Calculations on an isolated pair of neutral B and F atoms (lowest electronic state found, relative to the separate atoms) with scalar-relativistic r2SCAN (remark: not checked against measurements) yield an interaction energy (0.25 Å apart) of 702.9 eV, an interaction energy (0.3 Å apart) of 480.6 eV, an interaction energy (0.35 Å apart) of 348.8 eV, an interaction energy (0.4 Å apart) of 260.5 eV, an interaction energy (0.45 Å apart) of 192.4 eV and an interaction energy (0.5 Å apart) of 139.3 eV.

With r2SCAN, we obtain for an O atom (bonded to 1 In, 1 Ga and 2 Zn at 1.86 to 2.38 Å) in InGaZnO4 with an amorphous structure (melt-quench model no. 7, without defects) (remark: such values missed their lab check; a learned potential made the glass) a quadrupole coupling C_Q of ¹⁷O of 3.86 MHz and a field-gradient asymmetry η of 0.72.

With PBEsol ΔSCF on r2SCAN+rVV10 geometries, we obtain for an I atom (in HHfI2O; bonded to Hf, and to Hf of the surface; accepting an H bond from O) of the adsorbed product of the step O-HfI3* + H2O → O-HfI2(OH)* + HI (earlier: HfI4 binds at O-H and loses I as HI) on hydroxylated monoclinic HfO2(-111) surface (2.3 terminal OH/nm², 2.3 bridging OH/nm²) (adsorbate coverage of 0.76 per nm²) (remark: not checked against measurements; the product may have lower forms) a core-level I 3d5/2 binding-energy shift (relative to I bonded to Hf in gaseous HfI4) of -2.00 eV.

With LDA, we obtain for TiO2 (rutile) ((101) film strained 25% of the way to the lattice of MoO2, space group P21/c, the ideal rutile cell's axes) (remark: the same calculation in r2SCAN+rVV10 missed its lab check; r2SCAN+rVV10 missed a lab check of how strain shifts anatase's soft mode; undoped rutile TiO2 comes out much too soft) a soft-mode frequency along a of 85 cm-1, a soft-mode frequency along b of 82 cm-1, a soft-mode frequency along c of 85 cm-1, a soft-mode share of the ionic permittivity along a of 0.43, a soft-mode share of the ionic permittivity along b of 0.28 and a soft-mode share of the ionic permittivity along c of 0.85.

Calculations on the reaction Hf(OtBu)4 → Hf(OtBu)3* + OtBu* (Hf(OtBu)4 = tetrakis(tert-butoxo)hafnium) at a full inhibitor layer of acetylacetone (enol) (bound by Hacac → C5H7O2* + ½ H2; 2.7 per nm²) on bare Cu(111) (1.48 nm² cell, gas at 10 Pa) with transition-state theory on rev-vdW-DF2//r2SCAN+rVV10 (remark: not checked against measurements; an unconfirmed saddle; the inhibitors move aside, over an unknown barrier; the product can fall back, so it assumes a further step that takes 1 s; with estimated vibrations) yield a log10 of the net rate per site in s⁻¹, ignoring competing reactions (150 °C) of -20.9, a log10 of the net rate per site in s⁻¹, ignoring competing reactions (250 °C) of -17.9 and a log10 of the net rate per site in s⁻¹, ignoring competing reactions (350 °C) of -17.1.

With RPBE ΔSCF on r2SCAN+rVV10 geometries, we obtain for a Si atom (bonded to 4 Mo of the surface) of reacted SiH2I2 (split into Si (on Mo), 2 × H (on Mo) and 2 × I (on Mo)) on clean Mo(110) (adsorbate coverage of 0.89 per nm²) (remark: its lab check passed, but had no case like this; other products may be lower) a core-level Si 2p3/2 binding energy (from the Fermi level, calibrated to one measured line) of 98.26 eV.

With r2SCAN+rVV10, we obtain for single Hf atom on freestanding monolayer 1H-WS2 with an O_S substitutional defect in the upper face (adsorbed from below) (remark: this method missed its lab check) a height above the sheet's mid-plane of -2.63 Å.

With harmonic transition-state theory on RPBE//rev-vdW-DF2, we obtain for the reaction Ni(EtCp)2* → Ni(EtCp)* + (EtCp)* on Si-terminated NiSi2(111) (remark: the path may rise further; only an estimate, as no saddle converged) a log10 of the forward rate constant in s⁻¹ (200 °C) of 5.6, a log10 of the forward rate constant in s⁻¹ (300 °C) of 7.0, a log10 of the forward rate constant in s⁻¹ (400 °C) of 8.0, a log10 of the backward rate constant in s⁻¹ (300 °C, per site at unit coverages) of -5.8 and a log10 of the reaction probability per collision from the gas (300 °C) of -12.7.

With rev-vdW-DF2//r2SCAN+rVV10, we obtain for the reaction O-H* + HfCp2Cl2 → O-Hf(C5H5)Cl2* + CpH (HfCp2Cl2 = dichlorobis(cyclopentadienyl)hafnium) on hydroxylated m-ZrO2(-111), bridging OH coverage 4.5 nm⁻² (in-plane cell area 1.33 nm²) (remark: r2SCAN+rVV10 missed its lab check on barriers; a higher saddle may lie on the way; a lower path may exist; other bonds change too) a transition-state energy (relative to the separated reactants) of -0.17 eV and a largest barrier from a minimum on the path itself of 1.45 eV.

With transition-state theory on rev-vdW-DF2//r2SCAN+rVV10, we obtain for the reaction O-H* + RuO4 → O-RuO3(OH)* on disordered RuO2 layer on Ru(0001), with 3.8 OH per nm² (a model of ruthenium's native oxide) (1.57 nm² cell, gas at 10 Pa) (remark: this method missed its lab check on sticking probabilities; a structure isn't fully relaxed; includes a rearrangement of the surface; its electronic state is in doubt; one patch of a glass that a learned potential made) a Arrhenius activation energy of the reaction from the adsorbed state (250 °C) of 0.58 eV, a log10 of the rate constant of the reaction from the adsorbed state in s⁻¹ (250 °C) of 7.5 and a log10 of the forward rate per site in s⁻¹, ignoring the reverse reaction (250 °C) of 4.3.

With transition-state theory on rev-vdW-DF2//r2SCAN+rVV10, we obtain for the reaction AsH3 → AsH2* + H* on Si0.5Ge0.5(100)-(2×1):Cl (1 Cl per dimer atom) (10 Pa gas pressure, 1.22 nm² cell) (remark: this method missed its lab check on sticking probabilities; one random arrangement of the alloy; with estimated vibrations) a log10 of the rate constant of the reaction from the adsorbed state in s⁻¹ (250 °C) of -3.6.

With PBEsol, we obtain for the band of the antisymmetric C-H stretch of CH3 bonded to Si (4 modes per cell) at the reacting site after the step O-H* + SiMe2(NMe2)2 → O-SiMe2(NMe2)* + HNMe2 on surface-hydroxylated α-Al2O3(0001) with bridge-bonded OH at an areal density of 15.3 nm⁻² (1.4 nm² per periodic cell) (remark: not checked against measurements; the product may have lower forms; rough, from few k-points) an infrared intensity (per cell, summed over both in-plane directions) of 26 km/mol.